DFT results

nickel adatom on titanium (0001); DFT (PBEsol) (remark: the program warned about an electronic state); closest Ti separation at the diffusion saddle point (lowest-barrier hop) 2.31 Å; hTS of the easiest hop (zero at the clean surface's outermost atom) 1.64 Å; unsigned Hirshfeld spin moment of the adatom in the transition state for the easiest hop 0.01 μB
single Mg adatom on unpassivated Ti-terminated TiN(111); rev-vdW-DF2 (remark: the program warned about an electronic state); closest Ti separation at the diffusion saddle point (lowest-barrier hop) 2.77 Å; hTS of the easiest hop (zero at the clean surface's outermost atom) 2.30 Å; unsigned Hirshfeld spin moment of the adatom in the transition state for the easiest hop 0.00 μB
single molybdenum adatom on Cu(100) whose surface layer is a quarter Ti; DFT (PBEsol) (remark: the added element's arrangement is assumed); closest Ti separation at the diffusion saddle point (lowest-barrier hop) 2.33 Å; hTS of the easiest hop (zero at the clean surface's outermost atom) 1.33 Å; QTAIM (Bader) charge at the saddle point of the lowest-barrier hop -0.32 e; unsigned Hirshfeld spin moment of the adatom in the transition state for the easiest hop 0.03 μB
a single Ru adatom on W(110) with Ti in a quarter of its top layer; r2SCAN+rVV10 (remark: the added element's arrangement is assumed); closest Ti separation at the diffusion saddle point (lowest-barrier hop) 2.27 Å; hTS of the easiest hop (zero at the clean surface's outermost atom) 1.69 Å; QTAIM (Bader) charge at the saddle point of the lowest-barrier hop -0.68 e; unsigned Hirshfeld spin moment of the adatom in the transition state for the easiest hop 0.00 μB
single W adatom on Ti(1 ML, pseudomorphic)/Ta(110); DFT (PBEsol) (remark: the added element's arrangement is assumed); shortest distance to an Ti atom at the most stable adsorption site 2.35 Å; Δz from the clean surface's topmost atom, at the most stable binding site 1.24 Å; Bader charge in the most favourable adsorption site -1.18 e; magnitude of the adatom's Hirshfeld magnetic moment (spin only) at the lowest-energy site 0.02 μB